Compound	Space group	Functional	Result
Ni15Zn4Al	P4/mmm	r2SCAN	first-neighbor distance r(Ni–Al) 2.49 Å; distance between nearest nickel atoms 2.49 Å; first-neighbor distance r(Ni–Zn) 2.50 Å
RbV2TeO8	P-3, trigonal	r2SCAN	first-neighbor distance r(V–O) 1.61 Å; first-neighbor distance r(Te–O) 1.99 Å; first-neighbor distance r(Rb–O) 3.14 Å
Ba4As2S	Fd-3m, cubic	r2SCAN+rVV10	first-neighbor distance r(Ba–S) 3.13 Å; first-neighbor distance r(Ba–As) 3.25 Å
Dy2GeBr2	P-3m1, trigonal	r2SCAN+rVV10	first-neighbor distance r(Dy–Ge) 2.85 Å; first-neighbor distance r(Dy–Br) 2.94 Å
Zr3NbTe8	R-3m, rhombohedral	r2SCAN+rVV10	first-neighbor distance r(Nb–Te) 2.84 Å; first-neighbor distance r(Zr–Te) 2.89 Å
Rb3Np3ZrSe8	R-3m, rhombohedral	r2SCAN+rVV10	first-neighbor distance r(Zr–Se) 2.74 Å; first-neighbor distance r(Np–Se) 2.92 Å; first-neighbor distance r(Rb–Se) 3.41 Å
K6SbF12	R-3, rhombohedral	r2SCAN	first-neighbor distance r(Sb–F) 1.90 Å; first-neighbor distance r(K–F) 2.51 Å
Pb3MnBr6Cl2	C2/m, monoclinic	r2SCAN+U+rVV10	first-neighbor distance r(Mn–Br) 2.70 Å; first-neighbor distance r(Pb–Cl) 2.88 Å
Na2YScO4	P2/m, monoclinic	r2SCAN	first-neighbor distance r(Sc–O) 2.14 Å; first-neighbor distance r(Y–O) 2.25 Å; first-neighbor distance r(Na–O) 2.43 Å
C20H36I2N4NiO2	P-1, triclinic	r2SCAN+rVV10	first-neighbor distance r(H–C) 1.08 Å; first-neighbor distance r(N–C) 1.35 Å; first-neighbor distance r(C–O) 1.42 Å; first-neighbor distance r(Ni–C) 1.89 Å; first-neighbor distance r(Ni–I) 2.51 Å
Tl2Bi8S13	C2/m, monoclinic	r2SCAN+rVV10	first-neighbor distance r(Bi–S) 2.60 Å; first-neighbor distance r(Tl–S) 3.10 Å
C2H4N4O3S	P2_1/c, monoclinic	r2SCAN+rVV10	first-neighbor distance r(H–N) 1.03 Å; first-neighbor distance r(C–H) 1.08 Å; first-neighbor distance r(O–N) 1.24 Å; first-neighbor distance r(C–N) 1.29 Å; first-neighbor distance r(C–S) 1.73 Å
La3Co3Al	Cmcm	r2SCAN	distance between nearest cobalt atoms 2.34 Å; first-neighbor distance r(Co–Al) 2.52 Å; first-neighbor distance r(La–Co) 2.85 Å
La3Y2Se6	R-3m, rhombohedral	r2SCAN+rVV10	first-neighbor distance r(Y–Se) 2.76 Å; first-neighbor distance r(La–Se) 3.00 Å
rubidium hydrogen sulphate	P2_1/c, monoclinic	r2SCAN	first-neighbor distance r(H–O) 1.00 Å; first-neighbor distance r(S–O) 1.45 Å; first-neighbor distance r(Rb–O) 2.91 Å
BaSr4Mo5O15	P4/mmm, tetragonal	r2SCAN+U	first-neighbor distance r(Mo–O) 1.89 Å; first-neighbor distance r(Sr–O) 2.75 Å; first-neighbor distance r(Ba–O) 2.87 Å